First-principles data

Task: estimate the WC result for Ga2RuCa(11-20) (No. 166) (t_film = 10.5 Å).
Answer: work function φ 3.9 eV

Task: estimate the GGA-PBEsol result for a neutral Li interstitial in CrZnPO5 (No. 2) (pure-element reservoirs, 32-atom supercell).
Answer: defect formation energy -1.1 eV